Calculated properties

| Crystal | Symmetry | System | Functional | Remark | Result |
|---|---|---|---|---|---|
| ethylcyclopentadienyl adsorbates on iridium (111) | - | A = 1.61 nm² | rev-vdW-DF2 | a forced packing, past saturation | Φ at 4.3 adsorbates per nm² 3.72 eV; Bader net charge per adsorbed species (mean) at 4.3/nm² -0.20 e |
| Si–H bond-breaking reaction of SiHF2-H with HF in water | - | associative pathway, 3 additional explicit waters, etchant concentration 1 mol/L | PBE0-D3(BJ)/SMD//B3LYP-D4 | this method missed its lab check | effective activation Gibbs energy at 25 °C (maximum rise above the lowest preceding minimum, reactants included) 50.5 kJ mol⁻¹; decadic logarithm of the Eyring–Polanyi rate per bond in s⁻¹ at 25 °C with etchant at 1 mol dm⁻³ 3.9 |
| reaction CH4(a) → CH3(a) + H(a) on IrSi(011), Si termination, b < a < c axis convention | - | - | RPBE//rev-vdW-DF2 | - | transition-state energy relative to the adsorbed reactant 1.27 eV; transition-state energy relative to the gas-phase reactant 1.36 eV |
| InN | P6_3mc, hexagonal | P solute atom at an N lattice site near the I2 SF on (0001), net charge 0 e | HSE06 on r2SCAN geometries | not checked against measurements | segregation energy at the site closest to the fault plane (negative = bound) -0.136 eV |
| gas-phase electron-impact dissociative ionization WHF5 + e⁻ → H⁺ + WF5 + 2e⁻ | - | - | CCSD(T)//ωB97X-D3(BJ) | not checked against measurements | thermodynamic threshold energy at 0 K 15.59 eV |
| amorphous-phase Al2SiO5 | - | reaction Si-O + NH3 → Si-NH2 + H-O of one molecule with one Si-O bond, at one 1.61 Å bond of the attacked SiO4 unit, selected for low transition-state energy, the leaving O bridging 1 Si and 1 Al at an angle of 122° | PBE0-D3(BJ) on r2SCAN+rVV10 geometries | a learned potential made the glass; the attacked bond doesn't fully break | calculated transition-state band gap at Γ 5.96 eV; calculated HOMO–LUMO gap of the product cell at Γ 6.55 eV |
| substrate-free ZrO2 film with a thickness of 6 cation layers, cut parallel to the (010) plane of the polar Pca21 crystal | - | polar axis ∥ c, 1 (3 O → 2 N)/27 Å² per face | r2SCAN+rVV10 | not checked against measurements; the k-mesh can miss a band edge | mean electron affinity χ of the two faces, referenced to the bulk conduction band minimum 1.64 eV |
| monolayer PtSe2 on a polar monolayer of α-In2Se3-type Ga2Se3 | - | 1×1 on 1×1 cells, the polar layer strained to fit, the polar layer's dipole towards PtSe2, which lies on its fourfold side | r2SCAN+rVV10 | not checked against measurements | E_VBM(PtSe2) − E_VBM(polar layer) -0.885 eV; energy of the highest PtSe2 valence state with respect to the vacuum underneath the polar layer -7.043 eV; vacuum-aligned CBM of PtSe2 (vacuum reference below the polar layer) -5.480 eV |
| the reaction cyclo[C(CH2CH3)CH2CH2CH2CH2CH2]* → cyclo[C(CH2CH3)CH2CH2CH2CH2CH]* + H* on Mo(321) | - | - | harmonic transition-state theory on r2SCAN+rVV10//rev-vdW-DF2 | the same calculation in rev-vdW-DF2 missed its lab check on barriers | log10 of the forward rate coefficient in s⁻¹ at 200 °C 11.9; log10 of the forward rate coefficient in s⁻¹ at 300 °C 12.1; log10 of the forward rate coefficient in s⁻¹ at 400 °C 12.3; log10 of the reverse rate coefficient in s⁻¹ per surface site at 300 °C, for unit coverages of the reacting species 4.2 |
| Si dangling bond back-bonded to three Si atoms near the Al2O3/Si(001) interface | - | at a depth of 0.9 Å in Si, measured from interface 1 between its upper (001) face and Al2O3 | HSE | one site in one model | net spin moment, q = +1 0.00 μB; length of the shortest bond formed by the Si atom, with Si, in the +1 charge state 2.269 Å; IAO charge of the Si atom, charge state +1 0.21 e |
| gas-phase protolysis Ti(N(CH3)2)3Cp + HCl → Ti(N(CH3)2)2CpCl + HN(CH3)2 | - | - | ωB97X-D3(BJ) | - | length of the reacting Ti–N bond in the first reactant 1.91 Å; Mayer bond order in reactant 1 of the Ti–N bond involved in the reaction 1.00; Hirshfeld charge q_Ti in reactant 1 0.44 e; bond distance d(H–Cl) (reactant 2, reacting bond) 1.28 Å; second-reactant Mayer bond order for the H–Cl bond that undergoes reaction 0.99 |
| gas-phase electron-impact dissociative ionization RuO2I + e⁻ → O⁺ + RuOI + 2e⁻ | - | - | ωB97M-V//ωB97X-D3(BJ) | not checked against measurements; unsure, as CCSD(T) disagrees; a ground state's spin is unsure | thermodynamic threshold energy at 0 K 18.43 eV |
| AlBrI_ad → AlI_ad + Br_ad on Al-terminated γ-TiAl (110) | - | - | optB88-vdW//rev-vdW-DF2 | this method puts whole depositions too far uphill | reaction energy relative to isolated adsorbed species, without coadsorbate interactions 0.21 eV |
| one strontium atom on an unsupported, defect-free monolayer of 1T-SnS2 | - | in its adsorbed configuration | r2SCAN+rVV10 | - | atoms-in-molecules (AIM) charge on Sr 1.55 e; atomic moment of strontium by Hirshfeld analysis 0.00 μB; net spin moment 0 μB; shortest Sr–S distance d_min 2.80 Å; shortest Sr–Sn distance d_min 3.22 Å |
| α-cristobalite SiO2(101) with 4.9 single silanols per nm² | - | etch step (*O)3SiH + H2O(g) → (*O)2SiH(OH) + *OH (H2O breaking the Si-O back bond), 1.63 nm² cell | rev-vdW-DF2//r2SCAN+rVV10 | r2SCAN+rVV10 missed its lab check on barriers | activation energy from the adsorbed state 1.79 eV; relative energy of the transition state, with the separated reactants as zero 1.16 eV; reverse activation barrier, Ea,rev 0.68 eV |
| adsorbed I2 on Si-terminated NiSi2(111) | - | - | rev-vdW-DF2 | this method missed its lab check on binding energies | G_ads (harmonic), 10 Pa, 200 °C 0.19 eV; G_ads (harmonic), 10 Pa, 300 °C 0.42 eV; G_ads (harmonic), 10 Pa, 400 °C 0.65 eV |